We ran optB88-vdW//rev-vdW-DF2 on CH₂CCCHCHC/Rh(211) (remark: the same calculation in rev-vdW-DF2 missed its lab check) and found that its formation energy w.r.t. CH₄(g) + H₂(g) is 5.60 eV.